Calculated properties

With HSE06, we obtain for Ca2Ni4AgSb3 (space group P-4m2) (on the lattice of Ca2Pd4AgSb3) (remark: doubtful) a density of states within about 0.2 eV of the Fermi level of 0.440 states/eV per atom.
With PBEsol, we obtain for SrAuBi (space group P-6m2) a density of states within about 0.2 eV of the Fermi level of 0.315 states/eV per atom, a mean Fermi velocity of 3.991 10⁵ m/s, a shear modulus (Hill average) of 19.68 GPa, a Young's modulus (Hill average) of 51.83 GPa, an elastic constant C11 of 108.9 GPa and an elastic constant C12 of 68.60 GPa.
Calculations on NbRuCo2 (space group Amm2, orthorhombic) with LDA yield a density of states within about 0.2 eV of the Fermi level of 1.173 states/eV per atom.
With PBEsol, we obtain for Co3Pd (space group Pmmn, orthorhombic) (constrained to the Co3Ni lattice) a density of states within about 0.2 eV of the Fermi level of 0.670 states/eV per atom, a spin polarisation near the Fermi level of -56.65 % and a largest spin moment on one atom of 1.690 μB.
Calculations on SnMoS2Se2 (space group Pm, monoclinic) (at 4 GPa) with r2SCAN yield a density of states within about 0.2 eV of the Fermi level of 0.332 states/eV per atom.
Calculations on UCoGa5 (space group P4/mmm, tetragonal) (under uniaxial strain of +1% in the [001] direction) with MS-B86bl yield a density of states within about 0.2 eV of the Fermi level of 0.660 states/eV per atom.
Calculations on B2 NiMn (space group Pm-3m) (-2% uniaxial strain along [001]) with v2-sregTM yield a density of states within about 0.2 eV of the Fermi level of 0.693 states/eV per atom, a mean Fermi velocity of 3.341 10⁵ m/s, a spin polarisation near the Fermi level of -59.98 % and a largest spin moment on one atom of 3.532 μB.
With HSE06, we obtain for CsCuAs (space group C2/m) (-1.5% biaxial strain in the (100) plane) a density of states within about 0.2 eV of the Fermi level of 0.278 states/eV per atom.
Calculations on TaW6Al (space group P4/mmm, tetragonal) with PBEsol yield a density of states within about 0.2 eV of the Fermi level of 0.731 states/eV per atom.
With r2SCAN, we obtain for MoIr (space group Pm-3m, cubic) a density of states within about 0.2 eV of the Fermi level of 1.852 states/eV per atom, a mean Fermi velocity of 4.167 10⁵ m/s and an energy relative to the Pmma structure of 692.8 meV/atom.
Calculations on PtPdCdIn (space group Pmmm, orthorhombic) with WC yield a density of states within about 0.2 eV of the Fermi level of 0.400 states/eV per atom.
With PBEsol, we obtain for TiMnCo4 (space group F-43m, cubic) (under biaxial strain of +1.5% in the (001) plane) a density of states within about 0.2 eV of the Fermi level of 1.117 states/eV per atom, a spin polarisation near the Fermi level of -47.45 %, a largest spin moment on one atom of 3.353 μB, a magnetocrystalline anisotropy (positive for an easy axis) of 0.027 meV/atom, a magnetocrystalline anisotropy per volume (positive for an easy axis) of 0.369 MJ/m³ and an orbital moment of the most magnetic element of 0.025 μB.
Calculations on CaCuO2 (space group Cmmm, orthorhombic) (at 4 GPa) with PBEsol yield a density of states within about 0.2 eV of the Fermi level of 0.267 states/eV per atom.
With rSCAN, we obtain for CrFeIr2 (space group Pmmm, orthorhombic) a density of states within about 0.2 eV of the Fermi level of 0.847 states/eV per atom, a mean Fermi velocity of 3.643 10⁵ m/s, a spin polarisation near the Fermi level of -2.89 % and a largest spin moment on one atom of 3.201 μB.
Calculations on LiZr2Mo (space group P4/mmm) with WC yield a density of states within about 0.2 eV of the Fermi level of 1.166 states/eV per atom and a mean Fermi velocity of 2.738 10⁵ m/s.
With PBEsol, we obtain for Sc3RuCoGa4 (space group P-6) (-2.4% biaxial strain in the (0001) plane, other dimensions held) a density of states within about 0.2 eV of the Fermi level of 0.573 states/eV per atom, an energy relative to the unstrained cell of 18.55 meV/atom and a mean in-plane stress, positive in tension of -7.844 GPa.
With mBEEF, we obtain for BaPt3Cu2 (space group P6/mmm) (-2.4% uniaxial strain along [0001]) a density of states within about 0.2 eV of the Fermi level of 0.561 states/eV per atom.
Calculations on Ba2Ca2ZnCu (space group Amm2) with r2SCAN yield a density of states within about 0.2 eV of the Fermi level of 0.966 states/eV per atom.
Calculations on Ti5Pt (space group Cmmm, orthorhombic) (+3% uniaxial deformation along [010], cell otherwise fixed) with PBEsol yield a density of states within about 0.2 eV of the Fermi level of 1.264 states/eV per atom, an energy relative to the unstrained cell of 7.505 meV/atom and a uniaxial stress, positive in tension of 5.787 GPa.
With rev-vdW-DF2, we obtain for CaCu2ZnO4 (space group Pmmm, orthorhombic) a density of states within about 0.2 eV of the Fermi level of 0.464 states/eV per atom.
With PBEsol, we obtain for TaNb3Mo3Al (space group R3) a density of states within about 0.2 eV of the Fermi level of 0.599 states/eV per atom.
With LDA, we obtain for La6GePb2 (space group Amm2, orthorhombic) (constrained to the La6GeSb2 lattice) a density of states within about 0.2 eV of the Fermi level of 0.934 states/eV per atom.
Calculations on AuCu3-type YSn3 with HSE12s yield a density of states within about 0.2 eV of the Fermi level of 0.420 states/eV per atom and a mean Fermi velocity of 7.923 10⁵ m/s.
With PBEsol, we obtain for Mn7Sn (space group Fm-3m, cubic) (remark: doubtful) a density of states within about 0.2 eV of the Fermi level of 1.204 states/eV per atom, a spin polarisation near the Fermi level of 9.84 % and a largest spin moment on one atom of 2.207 μB.